Relaxed structures from a DFT study of Cd on In's site at the In core of the 30° Shockley partial in InP (F-43m)

They can include metastable forms and reference structures, such as a clean host or a free molecule. Learned potentials proposed many of the starting structures, and made any amorphous part.

The defect in the dipole's cell (CdIn287P288, charge -1), relaxed in r2SCAN:
576
Lattice="22.3452 -20.4671 0.9988 21.172 20.4671 -0.9253 0 0 16.707" pbc="T T T"
P 13.006 9.792 -0.406
In 27.549 7.216 -0.256
P 27.513 9.774 -0.256
In 15.433 10.633 -0.275
In 29.908 10.641 -0.34
P 17.894 6.389 -0.228
P 25.142 6.373 -0.196
In 20.314 7.227 -0.192
P 20.285 9.783 -0.207
In 22.698 10.628 -0.202
P 15.467 13.194 -0.248
P 22.7 13.185 -0.161
In 17.89 14.044 -0.171
In 25.106 14.036 -0.197
In 25.218 3.816 -0.136
P 17.966 16.601 -0.076
P 25.131 16.59 -0.112
In 20.389 17.472 -0.054
In 15.861 0.441 0.034
In 22.939 0.412 0.022
P 13.523 -0.481 0.14
In 27.997 -2.977 0.234
In 13.552 -3.038 0.294
P 30.526 -7.229 0.391
P 32.975 -3.742 0.368
In 11.18 -6.57 0.486
In 32.942 -6.322 0.483
P 11.228 -4.053 0.495
P 8.738 -7.284 0.621
In 6.348 -3.005 0.74
In 35.414 -2.928 0.85
P 6.395 -0.443 0.874
In 4.061 0.473 0.995
P 42.965 -0.439 1.102
In 40.57 0.429 1.17
P 4.407 3.004 1.247
P 35.621 -0.397 1.283
In 6.856 3.84 1.307
P 6.919 6.393 1.421
In 35.927 3.886 1.519
P 9.977 -0.638 1.632
P 35.968 6.436 1.56
In 9.354 7.21 1.617
P 11.892 2.922 1.718
P 33.521 3.125 1.69
In 31.147 7.285 1.703
P 31.129 9.832 1.732
In 11.792 10.674 1.663
In 14.302 3.827 1.844
P 14.244 6.384 1.763
P 28.762 6.385 1.827
P 16.654 9.788 1.824
In 26.312 10.625 1.839
In 28.826 3.824 1.887
P 21.524 6.377 1.903
In 16.668 7.23 1.851
In 23.936 7.222 1.893
P 23.904 9.779 1.883
In 19.074 10.634 1.881
P 19.092 13.192 1.921
P 26.306 13.181 1.876
In 21.507 14.046 1.937
P 31.264 -0.455 1.977
P 19.182 2.977 1.953
P 26.427 2.969 1.956
In 21.596 3.821 1.967
P 21.567 16.603 2.031
In 23.978 17.47 2.002
P 24.174 -0.44 2.108
In 12.246 0.411 2.143
In 19.347 0.426 2.133
In 26.574 0.413 2.069
P 16.946 -0.429 2.184
P 19.533 -17.482 2.299
In 21.939 -16.603 2.251
P 22.011 -14.053 2.33
In 19.614 -9.81 2.348
In 22.012 -6.393 2.311
P 21.923 -3.829 2.269
In 17.107 -2.985 2.298
In 24.338 -2.996 2.265
In 33.508 0.659 2.334
In 17.201 -13.19 2.395
In 24.428 -13.18 2.353
P 24.451 -10.651 2.374
P 17.193 -10.637 2.434
In 26.842 -9.822 2.427
P 26.851 -7.254 2.377
P 19.592 -7.244 2.358
In 14.759 -6.409 2.447
P 14.71 -3.849 2.409
P 29.232 -3.841 2.355
In 31.649 -2.954 2.392
In 29.265 -6.402 2.458
In 9.965 -3.104 2.478
P 31.727 -10.683 2.56
In 12.376 -9.822 2.567
P 12.359 -7.27 2.61
P 34.163 -7.217 2.599
In 7.534 -6.437 2.717
In 36.596 -6.398 2.828
P 7.561 -3.886 2.777
In 7.827 0.432 2.804
P 36.659 -3.839 2.921
In 39.105 -3.006 3.019
P 2.977 -0.439 3.103
P 39.373 -0.458 3.24
In 0.587 0.441 3.163
In 36.981 0.376 3.352
P 8.136 2.93 3.378
P 37.101 2.96 3.572
In 10.592 3.728 3.745
P 10.585 6.311 3.727
In 34.775 7.267 3.665
In 32.379 3.984 3.806
P 32.343 6.513 3.796
In 12.999 7.216 3.833
P 13.007 9.789 3.771
In 29.926 10.656 3.832
In 27.556 7.234 3.917
P 27.523 9.791 3.919
In 15.43 10.639 3.902
P 15.456 13.202 3.929
P 15.525 2.97 3.969
P 30.035 2.965 3.963
In 17.953 3.818 4.026
In 25.217 3.82 4.036
P 17.887 6.376 3.951
P 25.151 6.378 3.978
In 20.307 7.222 3.986
P 20.287 9.781 3.969
In 22.701 10.633 3.975
P 22.716 13.193 4.014
In 17.88 14.044 4.011
In 25.125 14.051 3.979
In 30.12 0.384 4.105
P 22.814 2.971 4.063
P 17.945 16.601 4.114
P 25.192 16.612 4.062
In 20.365 17.467 4.128
P 27.73 -0.454 4.195
P 20.578 -0.433 4.209
In 15.662 0.424 4.235
In 22.975 0.417 4.187
P 23.132 -17.472 4.337
In 25.554 -16.612 4.347
In 20.72 -2.987 4.347
In 18.321 -16.622 4.395
P 25.633 -14.065 4.44
In 20.804 -13.199 4.421
In 23.248 -9.816 4.437
P 23.203 -7.249 4.428
In 18.387 -6.402 4.441
P 25.56 -3.852 4.375
P 18.318 -3.843 4.381
In 27.978 -3 4.416
P 13.221 -0.437 4.368
P 18.393 -14.061 4.472
In 28.05 -13.205 4.504
P 20.817 -10.642 4.455
P 28.103 -10.646 4.521
In 15.999 -9.801 4.528
P 15.978 -7.248 4.521
In 25.621 -6.414 4.452
P 32.991 -3.729 4.542
In 13.479 -2.989 4.475
P 13.597 -10.656 4.626
In 30.521 -9.797 4.633
P 30.533 -7.223 4.566
In 11.117 -6.362 4.671
In 32.949 -6.313 4.658
P 11.059 -3.769 4.689
P 8.733 -7.257 4.797
In 6.436 -3 4.908
In 35.456 -2.969 5.021
P 6.742 -0.441 4.997
In 4.296 0.426 5.139
In 33.595 0.653 5.132
P 42.884 -0.442 5.293
In 40.495 0.433 5.373
P 4.45 2.976 5.417
P 35.842 -0.471 5.485
In 6.885 3.818 5.465
P 6.937 6.378 5.585
In 35.955 3.896 5.678
P 35.98 6.445 5.741
In 9.364 7.207 5.787
In 11.797 10.676 5.84
P 11.841 2.887 5.925
P 33.566 3.104 5.863
P 14.23 6.361 5.944
In 31.139 7.295 5.902
P 31.125 9.839 5.914
In 14.273 3.796 6.032
In 28.813 3.828 6.029
P 28.756 6.389 6
In 16.657 7.219 6.025
P 16.65 9.779 5.996
In 26.309 10.619 6.016
P 19.188 2.978 6.128
P 26.416 2.967 6.129
In 21.601 3.82 6.143
P 21.526 6.376 6.078
In 23.938 7.219 6.066
P 23.901 9.776 6.059
In 19.072 10.628 6.055
P 19.095 13.186 6.092
P 26.299 13.174 6.059
In 21.509 14.045 6.107
P 31.47 -0.383 6.18
P 21.574 16.603 6.195
In 23.984 17.477 6.159
P 16.967 -0.438 6.281
P 24.146 -0.449 6.3
In 19.361 0.426 6.27
In 26.536 0.411 6.27
In 21.926 -16.608 6.43
P 21.922 -3.842 6.449
In 24.336 -3.003 6.449
P 19.515 -17.477 6.476
P 22.002 -14.053 6.512
In 24.42 -13.196 6.519
In 19.62 -9.796 6.548
P 19.582 -7.238 6.542
In 21.999 -6.402 6.512
P 14.709 -3.858 6.535
P 29.257 -3.818 6.528
In 17.104 -2.992 6.454
In 17.213 -13.187 6.573
P 17.205 -10.633 6.612
P 24.445 -10.641 6.554
In 26.867 -9.803 6.595
P 26.863 -7.239 6.559
In 14.762 -6.414 6.605
In 29.285 -6.383 6.634
In 31.678 -2.909 6.568
In 12.104 0.403 6.564
P 31.736 -10.686 6.738
In 12.374 -9.827 6.705
P 12.36 -7.277 6.7
P 34.161 -7.217 6.776
In 7.528 -6.453 6.906
In 9.928 -3.103 6.918
In 36.594 -6.4 7.018
P 7.529 -3.906 6.999
P 36.647 -3.843 7.128
In 39.086 -2.99 7.208
P 3.006 -0.43 7.191
In 7.683 0.447 7.231
In 0.611 0.441 7.28
P 39.314 -0.439 7.463
In 36.921 0.455 7.607
P 8.094 2.964 7.581
P 9.934 -0.63 7.743
P 37.102 3.01 7.762
In 34.764 7.281 7.841
In 10.562 3.746 7.942
P 10.578 6.323 7.907
P 13.011 9.791 7.948
In 32.366 3.902 7.954
P 32.353 6.457 7.962
In 12.997 7.219 8.011
In 29.906 10.64 8.013
P 15.554 2.976 8.142
P 29.999 2.999 8.128
P 17.893 6.391 8.126
In 27.548 7.215 8.097
P 20.284 9.783 8.147
P 27.511 9.773 8.097
In 15.437 10.633 8.079
P 15.468 13.194 8.105
In 30.176 0.45 8.21
P 22.809 2.965 8.243
In 17.966 3.839 8.197
In 25.217 3.814 8.217
P 25.141 6.371 8.157
In 20.313 7.228 8.161
In 22.698 10.628 8.151
P 22.7 13.185 8.192
In 17.891 14.045 8.183
In 25.106 14.035 8.157
P 25.131 16.59 8.242
P 27.783 -0.438 8.342
P 17.966 16.602 8.278
In 20.389 17.473 8.3
P 20.532 -0.435 8.393
In 15.859 0.441 8.387
In 22.938 0.409 8.376
P 23.14 -17.473 8.503
In 25.563 -16.612 8.501
In 20.704 -2.99 8.524
P 13.522 -0.48 8.493
In 18.334 -16.614 8.584
P 25.634 -14.059 8.601
In 20.806 -13.201 8.612
P 20.818 -10.643 8.641
In 23.236 -9.801 8.637
P 23.212 -7.241 8.613
In 18.369 -6.395 8.629
In 25.632 -6.402 8.638
P 18.294 -3.835 8.56
P 25.574 -3.842 8.552
In 13.55 -3.037 8.648
In 27.993 -2.985 8.587
P 18.396 -14.055 8.654
In 28.061 -13.221 8.668
P 28.095 -10.657 8.691
In 15.99 -9.796 8.705
P 15.957 -7.238 8.701
P 30.528 -7.229 8.745
P 32.975 -3.741 8.721
P 13.576 -10.629 8.801
In 30.517 -9.803 8.805
In 11.178 -6.57 8.839
In 32.946 -6.322 8.837
P 11.227 -4.053 8.849
P 8.737 -7.284 8.975
In 6.348 -3.007 9.094
In 35.415 -2.926 9.203
P 6.396 -0.445 9.228
In 4.062 0.468 9.348
P 42.965 -0.438 9.456
In 40.571 0.43 9.524
P 35.622 -0.394 9.635
P 4.411 2.998 9.6
In 6.86 3.835 9.66
P 6.925 6.389 9.775
In 35.929 3.888 9.874
P 35.972 6.439 9.913
P 9.977 -0.639 9.986
P 33.523 3.127 10.043
In 9.36 7.208 9.97
In 11.797 10.675 10.017
P 11.893 2.921 10.073
P 14.245 6.384 10.118
In 31.146 7.284 10.056
P 31.127 9.831 10.084
In 14.302 3.827 10.198
In 28.825 3.822 10.241
P 28.761 6.384 10.18
In 16.668 7.231 10.205
In 23.936 7.221 10.246
P 16.655 9.788 10.178
P 23.903 9.778 10.237
In 19.075 10.634 10.235
In 26.311 10.625 10.193
P 26.306 13.181 10.23
P 31.264 -0.454 10.331
P 19.181 2.977 10.305
P 26.426 2.967 10.309
In 21.595 3.82 10.321
P 21.523 6.376 10.256
P 19.093 13.192 10.274
In 21.507 14.046 10.29
In 26.573 0.41 10.424
P 21.567 16.603 10.384
In 23.978 17.47 10.356
P 16.945 -0.428 10.538
P 24.173 -0.445 10.462
In 12.246 0.41 10.497
In 19.346 0.427 10.485
In 21.94 -16.611 10.608
P 21.926 -3.84 10.617
In 24.34 -3 10.626
P 19.533 -17.479 10.654
P 22.008 -14.056 10.693
In 24.427 -13.206 10.699
P 24.445 -10.65 10.722
In 19.619 -9.797 10.74
P 26.853 -7.25 10.741
P 19.585 -7.239 10.714
In 22.001 -6.4 10.702
P 29.23 -3.841 10.71
In 17.104 -2.984 10.654
In 31.649 -2.953 10.746
In 33.509 0.66 10.686
In 17.206 -13.19 10.755
P 17.204 -10.636 10.781
In 26.865 -9.812 10.773
In 14.756 -6.407 10.803
In 29.273 -6.4 10.815
P 14.708 -3.848 10.762
In 9.964 -3.104 10.832
P 31.734 -10.685 10.913
In 12.373 -9.821 10.919
P 12.357 -7.27 10.963
P 34.164 -7.217 10.953
In 7.534 -6.437 11.072
P 7.561 -3.886 11.132
In 36.597 -6.397 11.181
In 7.827 0.431 11.158
P 36.66 -3.838 11.273
In 39.106 -3.005 11.372
P 2.977 -0.439 11.457
In 0.588 0.441 11.518
P 39.373 -0.458 11.593
In 36.982 0.377 11.705
P 8.136 2.93 11.733
P 37.101 2.96 11.926
In 34.775 7.268 12.019
In 10.591 3.728 12.099
P 10.584 6.311 12.083
P 32.343 6.514 12.148
P 13.007 9.789 12.127
In 32.379 3.985 12.159
In 12.999 7.215 12.188
In 29.925 10.656 12.185
P 15.525 2.97 12.323
P 30.035 2.966 12.316
P 17.887 6.376 12.305
P 25.151 6.378 12.331
In 20.307 7.222 12.34
In 27.556 7.234 12.27
P 20.287 9.781 12.324
P 27.523 9.791 12.272
In 15.43 10.639 12.256
In 22.701 10.633 12.329
P 15.456 13.202 12.283
In 25.125 14.051 12.333
P 22.814 2.97 12.416
In 17.953 3.818 12.38
In 25.217 3.821 12.39
P 22.716 13.193 12.368
In 17.88 14.044 12.365
P 25.192 16.613 12.416
P 27.731 -0.454 12.55
In 22.975 0.417 12.541
In 30.121 0.384 12.459
P 17.945 16.601 12.468
In 20.365 17.467 12.482
P 20.579 -0.433 12.558
In 15.662 0.424 12.59
P 23.132 -17.473 12.694
In 25.555 -16.612 12.694
P 25.561 -3.851 12.733
P 18.318 -3.843 12.733
In 20.72 -2.987 12.699
P 13.221 -0.436 12.723
In 18.321 -16.622 12.754
P 18.393 -14.061 12.831
P 25.633 -14.065 12.786
In 20.805 -13.199 12.795
P 20.818 -10.642 12.825
In 23.249 -9.815 12.833
P 23.203 -7.248 12.798
In 18.388 -6.402 12.812
In 25.621 -6.413 12.825
In 13.479 -2.988 12.831
In 27.978 -3 12.774
In 28.05 -13.205 12.853
P 28.102 -10.645 12.867
In 15.999 -9.801 12.88
P 15.978 -7.248 12.872
P 30.532 -7.222 12.923
P 32.99 -3.729 12.895
P 13.597 -10.656 12.974
In 30.52 -9.797 12.98
In 11.117 -6.362 13.026
In 32.949 -6.313 13.012
P 11.059 -3.769 13.043
P 8.733 -7.257 13.151
In 6.435 -2.998 13.262
In 35.455 -2.969 13.374
P 6.74 -0.44 13.352
In 4.295 0.432 13.492
In 33.595 0.652 13.485
P 42.885 -0.442 13.647
In 40.495 0.433 13.727
P 35.841 -0.472 13.837
P 4.445 2.982 13.77
In 6.881 3.823 13.818
P 6.93 6.382 13.939
In 35.953 3.895 14.032
P 35.977 6.443 14.095
In 9.358 7.21 14.139
P 33.565 3.104 14.216
In 11.791 10.676 14.193
P 11.841 2.887 14.28
P 14.229 6.361 14.299
In 31.14 7.296 14.255
P 31.126 9.84 14.266
In 14.273 3.796 14.386
In 28.814 3.83 14.383
P 21.526 6.376 14.432
P 28.756 6.39 14.353
In 16.656 7.218 14.38
In 23.938 7.219 14.419
P 16.649 9.779 14.351
P 23.902 9.776 14.413
In 19.071 10.628 14.409
In 26.31 10.619 14.37
P 19.095 13.186 14.446
P 26.299 13.174 14.413
P 31.47 -0.383 14.533
P 19.189 2.976 14.48
P 26.417 2.97 14.483
In 21.602 3.82 14.496
In 21.509 14.045 14.461
P 21.575 16.603 14.548
In 23.984 17.48 14.513
P 16.968 -0.438 14.635
In 19.363 0.425 14.621
In 26.538 0.414 14.624
P 24.148 -0.444 14.653
P 19.516 -17.479 14.831
In 21.925 -16.6 14.787
P 21.92 -3.832 14.797
In 17.107 -2.993 14.81
In 24.335 -2.998 14.809
P 22.005 -14.051 14.876
In 17.209 -13.186 14.934
In 24.421 -13.169 14.865
P 24.448 -10.643 14.903
In 19.618 -9.807 14.94
In 26.841 -9.812 14.939
P 19.591 -7.242 14.897
P 26.86 -7.242 14.922
In 22.011 -6.393 14.903
P 14.712 -3.859 14.889
P 29.259 -3.818 14.883
In 31.678 -2.909 14.921
In 12.104 0.403 14.918
P 17.195 -10.633 14.96
In 14.764 -6.416 14.961
In 29.276 -6.385 14.99
P 31.729 -10.684 15.09
In 12.376 -9.827 15.057
P 12.362 -7.277 15.053
P 34.16 -7.217 15.13
In 7.528 -6.452 15.26
In 9.928 -3.103 15.272
In 36.592 -6.4 15.372
P 7.529 -3.905 15.353
P 36.647 -3.844 15.482
P 3.007 -0.427 15.545
In 39.085 -2.991 15.562
In 0.611 0.443 15.634
In 7.683 0.45 15.585
P 39.313 -0.441 15.817
P 8.09 2.968 15.935
In 36.918 0.451 15.96
P 9.933 -0.629 16.096
P 37.097 3.003 16.116
In 34.763 7.281 16.195
In 10.559 3.748 16.295
In 32.367 3.904 16.307
P 10.574 6.326 16.261
P 32.353 6.458 16.315
In 12.994 7.219 16.364
P 15.555 2.975 16.496
P 30 3.003 16.481
In 30.179 0.455 16.563
P 22.81 2.967 16.597
In 17.968 3.837 16.551
P 20.532 -0.431 16.746
P 27.788 -0.43 16.695
P 23.14 -17.472 16.857
In 18.327 -16.62 16.938
In 25.559 -16.599 16.855
P 18.297 -3.837 16.913
P 25.584 -3.83 16.905
In 20.707 -2.986 16.877
P 18.388 -14.068 17.008
P 25.625 -14.05 16.955
In 20.788 -13.175 16.965
In 28.048 -13.212 17.022
P 28.084 -10.65 17.044
P 20.818 -10.647 16.996
Cd 23.235 -9.8 16.993
P 23.214 -7.24 16.965
In 18.377 -6.4 16.982
In 25.6 -6.395 16.99
In 15.989 -9.799 17.059
P 15.96 -7.24 17.054
P 13.573 -10.629 17.154
In 30.503 -9.804 17.157
